Relaxed structures from a DFT study of C on Si's site near the interface of nitrided SiO2 on 4H-SiC(11-20)

They can include metastable forms and reference structures, such as a clean host or a free molecule. Learned potentials proposed many of the starting structures, and made any amorphous part.

A periodic cell (C69H4N12O60Si106, charge -1, net moment 1 μB), relaxed in r2SCAN:
251
Lattice="10.6618 0 0 0 10.0772 0 0.2082 1.0451 27.3764" pbc="T T T"
Si 2.628 0.169 0.615
C 2.716 2.127 0.572
Si 8.012 0.396 0.742
Si 0.94 2.876 0.655
Si 9.943 5.382 0.695
Si 6.189 7.813 0.723
C 6.299 9.686 0.708
Si 6.258 2.846 0.797
Si 4.581 5.28 0.79
Si 0.931 7.836 0.78
N 7.846 2.146 0.917
N 0.867 4.639 0.856
N 6.205 4.598 0.902
N 4.616 7.032 0.907
N 10.004 7.132 0.901
N 0.999 9.599 0.856
C 0.033 2.12 2.145
C 8.926 4.661 2.13
C 3.614 9.653 2.132
Si 0.071 0.231 2.184
Si 5.37 0.255 2.211
Si 3.573 2.74 2.218
Si 8.905 2.771 2.191
C 3.576 4.635 2.227
Si 1.813 5.265 2.214
Si 7.157 5.277 2.207
C 1.871 7.145 2.221
C 7.201 7.163 2.152
Si 3.642 7.747 2.217
Si 8.975 7.793 2.188
C 8.958 9.693 2.162
C 5.339 2.139 2.256
Si 2.714 0.21 3.721
Si 8.064 0.241 3.747
C 2.687 2.11 3.74
Si 0.912 2.745 3.738
Si 9.818 5.274 3.738
Si 6.293 7.792 3.738
C 0.935 9.679 3.747
C 6.282 9.682 3.734
C 8.057 2.143 3.76
Si 6.266 2.76 3.778
C 0.93 4.636 3.755
C 6.279 4.652 3.764
Si 4.489 5.268 3.773
C 4.514 7.166 3.769
C 9.827 7.174 3.751
Si 0.954 7.788 3.765
Si 0.057 0.225 5.291
Si 5.393 0.229 5.28
C 0.043 2.122 5.289
C 5.374 2.124 5.299
Si 3.595 2.741 5.29
Si 8.931 2.752 5.302
C 3.602 4.63 5.298
C 8.935 4.64 5.28
Si 1.824 5.264 5.292
Si 7.161 5.272 5.296
C 1.842 7.159 5.291
C 7.175 7.167 5.275
Si 3.619 7.787 5.294
Si 8.951 7.792 5.291
C 3.611 9.676 5.269
C 8.943 9.679 5.28
C 2.711 2.122 6.833
C 8.043 2.126 6.841
Si 0.937 2.746 6.832
Si 6.267 2.752 6.834
C 0.941 4.633 6.83
C 6.273 4.639 6.832
Si 4.498 5.266 6.835
Si 9.831 5.27 6.822
C 4.504 7.161 6.83
C 9.837 7.161 6.823
Si 0.948 7.787 6.825
Si 6.278 7.792 6.816
C 0.947 9.673 6.833
C 6.276 9.677 6.816
Si 2.717 10.308 6.825
Si 8.05 10.309 6.822
C 7.176 7.161 8.341
C 5.376 2.124 8.366
C 10.71 2.117 8.372
Si 3.6 2.747 8.375
Si 8.935 2.745 8.38
C 3.608 4.634 8.371
C 8.943 4.633 8.363
Si 1.833 5.261 8.365
Si 7.167 5.27 8.36
C 1.845 7.157 8.355
Si 3.621 7.788 8.367
Si 8.953 7.784 8.356
C 3.611 9.676 8.363
C 8.946 9.672 8.357
Si 0.063 10.3 8.376
Si 5.388 10.303 8.351
C 2.713 2.12 9.928
C 8.04 2.121 9.921
Si 0.934 2.736 9.913
Si 6.267 2.751 9.899
C 0.946 4.623 9.905
C 6.277 4.638 9.898
Si 4.504 5.268 9.9
Si 9.834 5.254 9.9
C 9.852 7.148 9.891
C 4.509 7.163 9.909
Si 0.963 7.779 9.894
Si 6.284 7.792 9.869
C 0.954 9.666 9.927
C 6.28 9.677 9.88
Si 2.724 10.301 9.911
Si 8.054 10.308 9.894
C 5.384 2.138 11.436
C 3.632 4.644 11.448
C 8.93 4.618 11.446
Si 1.839 5.243 11.435
Si 7.159 5.272 11.426
C 1.847 7.15 11.429
C 7.189 7.169 11.383
Si 8.969 7.788 11.406
C 8.945 9.671 11.423
Si 5.407 10.311 11.411
C 10.704 2.102 11.453
Si 8.918 2.716 11.475
Si 3.595 2.751 11.467
Si 3.647 7.782 11.46
C 3.618 9.68 11.462
Si 10.722 10.279 11.474
Si 9.843 5.268 12.948
C 6.299 9.679 12.945
Si 0.878 2.675 13.03
Si 6.269 2.758 12.987
C 0.93 4.603 12.988
C 6.295 4.66 13.024
Si 4.506 5.277 13.005
C 4.611 7.157 13.036
C 9.828 7.191 13.012
Si 0.99 7.776 12.982
Si 6.392 7.802 12.955
Si 8.086 10.214 13.008
Si 2.713 10.318 13.011
C 2.663 2.124 13.055
C 8.029 2.074 13.068
C 0.964 9.647 13.08
N 2.047 7.1 14.225
N 7.549 7.182 14.178
C 8.987 7.732 14.237
N 10.547 1.908 14.336
N 5.233 2.135 14.265
N 3.498 4.613 14.319
N 9.015 9.32 14.276
Si 1.891 5.37 14.403
Si 7.316 5.425 14.431
Si 5.366 10.445 14.366
Si 3.648 2.86 14.469
C 9.017 4.646 14.537
Si 3.621 7.811 14.474
C 3.671 9.674 14.487
Si 8.996 2.728 14.553
Si 10.564 10.196 14.555
O 9.582 7.234 15.438
H 3.161 10.026 15.394
O 6.373 10.125 15.583
O 0.894 5.244 15.718
H 8.405 2.272 15.833
O 6.486 5.078 15.78
Si 9.954 5.634 15.802
O 4.201 7.31 15.914
O 3.165 2.515 16.011
O 0.414 9.84 16.096
O 4.184 4.697 17.099
Si 5.761 5.092 17.2
Si 6.396 10.022 17.161
O 9.507 5.381 17.346
Si 3.355 3.346 17.404
Si 4.632 7.605 17.436
O 5.132 9.129 17.617
O 7.775 9.361 17.618
Si 0.523 9.984 17.715
O 6.39 1.413 17.789
O 5.828 6.581 17.818
O 0.399 1.471 18.081
O 1.915 3.619 18.055
O 6.448 4.008 18.177
O 1.947 9.465 18.291
O 4.23 2.56 18.533
O 3.401 7.35 18.454
O 10.079 9.186 18.613
Si 5.845 2.603 18.698
Si 0.903 2.726 18.946
Si 9.856 5.149 18.904
Si 8.523 9.334 19.037
O 10.25 3.617 19.242
O 0.454 6.088 19.323
Si 2.743 8.524 19.344
O 8.617 5.57 19.873
O 7.877 8.097 19.85
O 3.965 9.308 20.049
O 8.268 10.653 19.954
O 6.333 2.412 20.213
O 1.692 2.266 20.282
O 1.8 7.934 20.526
Si 0.666 6.816 20.756
Si 8.434 6.912 20.779
Si 7.202 1.27 20.963
O 9.907 7.436 21.243
O 6.121 10.228 21.447
Si 4.543 9.836 21.454
O 3.694 1.096 21.741
Si 2.293 1.887 21.721
O 1.032 5.734 21.912
O 7.473 6.646 22.039
O 8.046 2.002 22.137
O 1.157 0.992 22.463
O 4.295 8.668 22.546
O 2.62 3.194 22.628
O 9.68 4.14 22.655
O 6.995 4.252 22.957
Si 8.32 3.311 23.06
Si 0.176 5.182 23.178
Si 6.831 5.833 23.299
O 5.293 6.355 23.529
Si 4.933 7.932 23.833
O 10.163 6.391 23.98
O 6.393 8.566 24.05
Si 1.008 10.86 24.063
Si 2.305 3.411 24.203
O 1.201 4.574 24.26
O 10.117 10.743 24.425
O 1.896 9.606 24.519
O 8.581 2.816 24.586
O 7.673 6.021 24.677
O 1.627 2.078 24.813
O 7.55 10.55 25.018
O 3.596 3.746 25.094
Si 9.086 6.686 25.132
O 3.997 8.247 25.125
O 8.88 8.287 25.058
Si 8.888 1.355 25.205
Si 7.422 8.96 25.207
Si 2.835 9.188 25.773
Si 4.036 3.988 26.634
O 9.527 6.132 26.584
O 6.887 8.409 26.618
O 3.381 10.503 26.611
O 9.169 1.321 26.786
O 5.589 3.468 26.837
H 0.407 3.608 26.795
O 4.107 5.618 26.849
O 1.875 8.373 26.787
H 5.966 11.081 27.197

A periodic cell (C69H4N12O60Si106), relaxed in r2SCAN:
251
Lattice="10.6618 0 0 0 10.0772 0 0.2082 1.0451 27.3764" pbc="T T T"
Si 2.633 0.168 0.603
C 2.722 2.127 0.565
Si 0.946 2.875 0.64
Si 8.018 0.395 0.731
Si 9.949 5.382 0.686
Si 6.196 7.811 0.713
C 6.304 9.684 0.706
Si 6.265 2.846 0.785
Si 4.587 5.28 0.78
Si 0.935 7.838 0.773
N 7.852 2.145 0.914
N 0.874 4.638 0.856
N 6.211 4.599 0.9
N 4.623 7.032 0.911
N 10.01 7.132 0.904
N 1.005 9.6 0.856
C 0.041 2.121 2.138
C 8.934 4.661 2.128
C 3.618 9.652 2.131
Si 0.075 0.232 2.176
Si 5.376 0.256 2.204
C 5.347 2.139 2.249
Si 3.582 2.738 2.206
Si 8.911 2.77 2.18
C 3.582 4.635 2.223
Si 1.819 5.266 2.207
Si 7.164 5.277 2.2
C 1.874 7.146 2.222
C 7.204 7.164 2.153
Si 3.645 7.746 2.212
Si 8.979 7.792 2.185
C 8.962 9.693 2.161
Si 2.72 0.209 3.716
Si 8.069 0.239 3.738
C 2.694 2.109 3.732
Si 0.918 2.743 3.728
Si 9.822 5.274 3.731
Si 6.298 7.789 3.735
C 0.939 9.677 3.745
C 6.286 9.682 3.732
C 8.064 2.142 3.755
Si 6.271 2.758 3.767
C 0.935 4.636 3.753
C 6.285 4.652 3.762
Si 4.494 5.265 3.766
C 4.517 7.166 3.77
C 9.83 7.174 3.754
Si 0.957 7.784 3.758
Si 0.061 0.228 5.288
Si 5.395 0.228 5.276
C 0.051 2.122 5.282
C 5.382 2.123 5.293
Si 3.6 2.74 5.281
Si 8.939 2.75 5.295
C 3.605 4.63 5.295
C 8.94 4.64 5.278
Si 1.827 5.261 5.291
Si 7.165 5.272 5.293
C 1.842 7.159 5.293
C 7.176 7.166 5.277
Si 3.621 7.785 5.296
Si 8.95 7.789 5.29
C 3.615 9.675 5.269
C 8.946 9.677 5.281
C 2.718 2.12 6.828
C 8.05 2.124 6.835
Si 0.942 2.743 6.825
Si 6.272 2.748 6.829
C 0.943 4.631 6.83
C 6.276 4.637 6.83
Si 4.498 5.263 6.832
Si 9.832 5.266 6.822
C 4.505 7.16 6.835
C 9.838 7.16 6.827
Si 0.952 7.782 6.828
Si 6.282 7.787 6.814
C 0.949 9.671 6.832
C 6.278 9.675 6.815
Si 2.724 10.303 6.82
Si 8.057 10.306 6.821
C 7.173 7.16 8.345
C 5.383 2.123 8.361
C 10.717 2.116 8.368
Si 3.607 2.743 8.373
Si 8.94 2.742 8.376
C 3.609 4.632 8.37
C 8.942 4.631 8.362
Si 1.833 5.26 8.367
Si 7.166 5.267 8.363
C 1.842 7.155 8.36
Si 3.616 7.784 8.371
Si 8.95 7.781 8.362
C 3.612 9.674 8.365
C 8.947 9.67 8.36
Si 5.389 10.307 8.352
Si 10.724 10.299 8.377
C 2.718 2.117 9.924
C 8.046 2.119 9.919
Si 0.937 2.732 9.914
Si 6.269 2.748 9.898
C 0.945 4.62 9.905
C 6.276 4.636 9.899
Si 9.83 5.25 9.904
Si 4.501 5.264 9.905
C 9.851 7.145 9.898
C 4.508 7.162 9.913
Si 0.964 7.773 9.9
Si 6.285 7.788 9.878
C 0.953 9.663 9.927
C 6.279 9.675 9.88
Si 2.728 10.297 9.917
Si 8.057 10.303 9.897
C 5.389 2.137 11.435
C 3.629 4.642 11.45
C 8.928 4.617 11.449
Si 1.838 5.239 11.442
Si 7.157 5.272 11.433
C 1.843 7.147 11.434
C 7.185 7.168 11.389
Si 8.963 7.786 11.414
C 8.945 9.669 11.426
Si 5.404 10.31 11.416
C 10.709 2.101 11.451
Si 3.598 2.749 11.47
Si 8.925 2.713 11.479
Si 3.644 7.78 11.469
C 3.617 9.678 11.466
Si 10.722 10.281 11.48
C 6.297 9.679 12.946
Si 0.879 2.672 13.035
Si 6.27 2.755 12.996
C 0.928 4.6 12.991
C 6.294 4.659 13.025
Si 4.503 5.275 13.013
Si 9.838 5.265 12.959
C 4.608 7.156 13.039
C 9.827 7.191 13.015
Si 0.99 7.773 12.994
Si 6.389 7.801 12.965
Si 8.085 10.212 13.018
Si 2.714 10.316 13.02
C 2.666 2.123 13.055
C 8.032 2.075 13.069
C 0.962 9.645 13.08
N 2.046 7.098 14.229
N 7.546 7.183 14.182
C 8.985 7.733 14.244
N 10.548 1.906 14.335
N 5.233 2.133 14.265
N 3.495 4.611 14.318
N 9.016 9.323 14.277
Si 1.889 5.369 14.412
Si 7.312 5.425 14.441
Si 5.366 10.444 14.376
Si 3.649 2.858 14.478
C 9.015 4.648 14.542
Si 3.62 7.809 14.484
C 3.67 9.673 14.492
Si 8.998 2.731 14.561
Si 10.566 10.194 14.566
O 9.579 7.237 15.438
H 3.161 10.024 15.4
O 6.381 10.12 15.581
O 0.888 5.244 15.719
H 8.405 2.271 15.837
O 6.479 5.073 15.781
Si 9.949 5.637 15.815
O 4.207 7.303 15.911
O 3.164 2.512 16.012
O 0.419 9.834 16.096
O 4.182 4.691 17.096
Si 5.758 5.086 17.208
Si 6.399 10.017 17.165
O 9.498 5.382 17.349
Si 3.354 3.341 17.412
Si 4.632 7.6 17.44
O 5.129 9.127 17.606
O 7.776 9.355 17.618
Si 0.526 9.98 17.722
O 6.388 1.412 17.781
O 5.828 6.577 17.818
O 0.396 1.469 18.072
O 1.91 3.615 18.051
O 6.449 4.002 18.178
O 1.951 9.465 18.293
O 3.394 7.344 18.445
O 4.23 2.555 18.536
O 10.08 9.178 18.61
Si 5.846 2.597 18.702
Si 0.898 2.721 18.943
Si 9.85 5.144 18.911
Si 8.524 9.327 19.039
O 10.243 3.611 19.236
O 0.45 6.083 19.322
Si 2.744 8.517 19.345
O 8.612 5.564 19.878
O 7.877 8.091 19.851
O 3.976 9.288 20.046
O 8.272 10.648 19.953
O 6.336 2.403 20.213
O 1.687 2.259 20.277
O 1.799 7.929 20.524
Si 0.666 6.81 20.756
Si 8.434 6.908 20.783
Si 7.205 1.262 20.965
O 9.907 7.429 21.245
O 6.126 10.218 21.447
Si 4.547 9.827 21.451
O 3.696 1.088 21.725
Si 2.296 1.879 21.712
O 1.036 5.727 21.908
O 7.474 6.643 22.045
O 8.048 1.993 22.141
O 1.163 0.984 22.46
O 2.625 3.186 22.619
O 4.294 8.667 22.55
O 9.682 4.133 22.652
O 6.998 4.245 22.961
Si 8.323 3.305 23.058
Si 0.18 5.173 23.173
Si 6.833 5.826 23.3
O 5.295 6.349 23.535
Si 4.938 7.927 23.831
O 10.169 6.381 23.98
O 6.398 8.562 24.05
Si 1.015 10.855 24.057
Si 2.309 3.404 24.192
O 1.204 4.564 24.257
O 10.126 10.736 24.428
O 1.9 9.599 24.519
O 8.587 2.811 24.587
O 7.674 6.016 24.681
O 1.639 2.069 24.811
O 7.556 10.545 25.028
O 3.601 3.743 25.086
Si 9.09 6.678 25.125
O 4.007 8.242 25.131
O 8.889 8.281 25.06
Si 8.896 1.35 25.2
Si 7.43 8.954 25.201
Si 2.843 9.183 25.765
Si 4.042 3.988 26.619
O 9.531 6.128 26.583
O 6.897 8.402 26.618
O 3.388 10.498 26.612
O 9.179 1.319 26.786
O 5.595 3.468 26.832
H 0.409 3.61 26.784
O 4.112 5.616 26.846
O 1.886 8.372 26.791
H 5.973 11.077 27.192

A periodic cell (C69H4N12O60Si106), relaxed in r2SCAN:
251
Lattice="10.6618 0 0 0 10.0772 0 0.2082 1.0451 27.3764" pbc="T T T"
Si 2.626 0.163 0.603
C 2.715 2.121 0.565
Si 0.939 2.869 0.641
Si 8.014 0.392 0.726
Si 9.943 5.376 0.688
Si 6.189 7.807 0.71
C 6.298 9.681 0.702
Si 6.259 2.841 0.786
Si 4.579 5.275 0.78
Si 0.93 7.831 0.775
N 7.845 2.141 0.914
N 0.867 4.631 0.858
N 6.203 4.594 0.898
N 4.616 7.027 0.908
N 10.004 7.126 0.906
N 0.998 9.594 0.857
C 0.032 2.114 2.138
C 8.925 4.654 2.128
C 7.195 7.158 2.149
C 3.61 9.646 2.13
Si 0.067 0.224 2.176
Si 5.368 0.251 2.199
C 5.337 2.133 2.247
Si 3.573 2.731 2.205
Si 8.903 2.764 2.181
C 3.572 4.628 2.222
Si 1.809 5.259 2.209
Si 7.154 5.271 2.198
C 1.864 7.14 2.227
Si 3.636 7.739 2.21
Si 8.97 7.786 2.185
C 8.954 9.687 2.159
Si 2.71 0.202 3.714
Si 8.06 0.231 3.736
C 2.684 2.101 3.73
Si 0.908 2.735 3.729
Si 9.81 5.266 3.732
Si 6.286 7.782 3.727
C 0.929 9.67 3.746
C 6.277 9.674 3.726
C 8.054 2.134 3.755
Si 6.261 2.75 3.764
C 0.923 4.628 3.755
C 6.273 4.643 3.757
Si 4.482 5.257 3.764
C 4.504 7.159 3.769
C 9.818 7.166 3.757
Si 0.945 7.777 3.763
Si 0.051 0.219 5.29
Si 5.384 0.219 5.27
C 0.04 2.114 5.284
C 5.371 2.114 5.288
Si 3.589 2.731 5.278
Si 8.928 2.74 5.296
C 3.589 4.621 5.292
C 8.925 4.631 5.279
Si 1.812 5.253 5.294
Si 7.15 5.262 5.287
C 1.823 7.151 5.303
C 7.16 7.156 5.264
Si 3.603 7.777 5.294
Si 8.934 7.779 5.293
C 3.603 9.666 5.267
C 8.936 9.667 5.28
C 2.706 2.111 6.824
C 8.04 2.112 6.837
Si 0.93 2.735 6.827
Si 6.26 2.736 6.823
C 0.926 4.623 6.834
C 6.257 4.623 6.819
Si 4.478 5.253 6.827
Si 9.814 5.254 6.826
C 9.815 7.148 6.836
C 4.48 7.151 6.832
Si 0.927 7.774 6.841
Si 6.261 7.775 6.794
C 0.938 9.663 6.835
C 6.269 9.663 6.806
Si 2.712 10.295 6.817
Si 8.048 10.293 6.822
C 7.143 7.142 8.313
Si 5.38 10.296 8.341
C 5.371 2.108 8.351
C 10.711 2.11 8.375
Si 3.595 2.734 8.368
Si 8.931 2.728 8.381
C 3.584 4.622 8.361
C 8.922 4.618 8.368
Si 7.143 5.249 8.351
Si 1.808 5.255 8.374
C 1.8 7.151 8.387
Si 3.572 7.776 8.365
Si 8.924 7.764 8.372
C 3.602 9.665 8.359
C 8.946 9.654 8.361
Si 10.721 10.291 8.384
Si 6.215 7.773 9.81
C 2.717 2.112 9.926
C 8.043 2.094 9.923
Si 0.935 2.731 9.922
Si 6.261 2.72 9.887
C 0.927 4.624 9.919
C 6.242 4.605 9.874
Si 9.806 5.232 9.918
Si 4.469 5.255 9.892
C 9.813 7.126 9.939
C 4.439 7.153 9.899
Si 0.925 7.777 9.947
C 0.959 9.663 9.937
C 6.282 9.655 9.858
Si 2.739 10.291 9.918
Si 8.063 10.28 9.897
C 7.076 7.128 11.268
C 5.396 2.097 11.423
C 3.602 4.647 11.44
C 8.888 4.579 11.447
Si 7.11 5.229 11.404
Si 8.811 7.761 11.395
C 8.973 9.637 11.428
Si 5.443 10.276 11.409
C 10.718 2.107 11.468
Si 8.922 2.68 11.489
Si 3.609 2.752 11.462
Si 1.803 5.272 11.461
C 1.767 7.182 11.528
Si 3.611 7.778 11.485
C 3.654 9.672 11.46
Si 0.097 10.281 11.497
Si 6.371 7.729 12.873
C 6.365 9.622 12.949
Si 0.904 2.726 13.038
Si 6.284 2.687 12.979
C 6.264 4.558 12.991
C 0.894 4.676 13.004
Si 4.502 5.242 12.997
Si 9.725 5.221 12.99
C 4.604 7.125 13.022
Si 2.804 10.358 13.007
C 8.068 2.025 13.092
C 2.704 2.162 13.052
C 1.083 9.746 13.09
Si 8.184 10.151 13.051
C 9.002 7.056 13.185
Si 1.053 7.905 13.207
N 7.615 6.91 13.831
C 9.857 7.887 14.066
N 9.321 9.351 14.235
N 5.267 2.091 14.271
N 3.515 4.603 14.319
N 2.123 7.103 14.33
N 10.632 1.998 14.368
Si 7.292 5.298 14.389
Si 1.922 5.367 14.437
Si 5.434 10.406 14.377
Si 3.692 2.852 14.484
Si 3.701 7.802 14.503
C 3.734 9.668 14.486
Si 9.032 2.698 14.595
C 9.007 4.58 14.598
Si 10.739 10.331 14.59
O 9.965 7.24 15.367
H 3.23 10.026 15.395
O 6.473 10.078 15.565
O 0.952 5.116 15.736
O 6.44 5.162 15.748
Si 10.041 5.634 15.8
H 8.478 2.148 15.853
O 4.356 7.333 15.91
O 3.209 2.516 16.019
O 0.588 9.926 16.111
O 4.206 4.714 17.106
Si 5.78 5.115 17.202
Si 6.482 10.028 17.155
O 9.545 5.466 17.336
Si 3.396 3.352 17.416
Si 4.705 7.63 17.457
O 5.216 9.15 17.628
O 7.864 9.384 17.612
O 6.454 1.435 17.736
Si 0.609 10.032 17.743
O 5.867 6.582 17.869
O 0.409 1.51 18.095
O 1.962 3.63 18.07
O 6.504 4.012 18.125
O 3.422 7.391 18.407
O 2.028 9.551 18.352
O 4.291 2.564 18.523
O 10.159 9.201 18.602
Si 5.908 2.611 18.668
Si 9.891 5.202 18.894
Si 0.923 2.763 18.953
Si 8.604 9.357 19.036
O 10.273 3.665 19.214
O 0.498 6.121 19.325
Si 2.804 8.543 19.357
O 7.938 8.133 19.849
O 8.653 5.608 19.866
O 8.338 10.677 19.949
O 4.065 9.266 20.054
O 6.403 2.422 20.178
O 1.692 2.299 20.295
O 1.859 7.946 20.532
Si 0.714 6.838 20.764
Si 8.48 6.944 20.782
Si 7.261 1.288 20.951
O 9.955 7.458 21.253
O 6.175 10.256 21.45
Si 4.599 9.854 21.451
O 3.724 1.108 21.682
Si 2.32 1.89 21.712
O 1.072 5.751 21.918
O 7.51 6.675 22.035
O 8.092 2.023 22.131
O 1.199 0.98 22.46
O 2.65 3.187 22.629
O 4.324 8.716 22.569
O 9.71 4.161 22.658
O 7.025 4.271 22.943
Si 8.35 3.332 23.055
Si 0.21 5.198 23.179
Si 6.858 5.852 23.283
O 5.317 6.371 23.514
Si 4.957 7.944 23.834
O 10.201 6.405 23.99
O 6.419 8.57 24.056
Si 1.026 10.858 24.056
Si 2.322 3.406 24.196
O 1.227 4.575 24.262
O 10.133 10.753 24.416
O 1.898 9.596 24.528
O 8.598 2.828 24.585
O 7.697 6.035 24.667
O 1.645 2.074 24.812
O 7.567 10.557 25.029
O 3.615 3.736 25.088
Si 9.109 6.693 25.125
O 4.016 8.243 25.131
O 8.908 8.296 25.075
Si 8.905 1.365 25.196
Si 7.447 8.966 25.208
Si 2.845 9.177 25.768
Si 4.041 3.982 26.622
O 9.532 6.126 26.583
O 6.902 8.405 26.617
O 3.387 10.494 26.614
O 9.183 1.326 26.784
O 5.592 3.461 26.834
H 0.401 3.605 26.784
O 4.105 5.611 26.847
O 1.889 8.365 26.796
H 5.967 11.072 27.187
